First-principles data

crystal & symmetry & method & max. abs. magnetic moment per Co atom (within atomic spheres) [μ_B] \\
\hline
K$_2$CoPt$_2$O$_6$ (potassium cobalt platinum oxide) & C2/m & hybrid DFT (HSE06) & 2.63 \\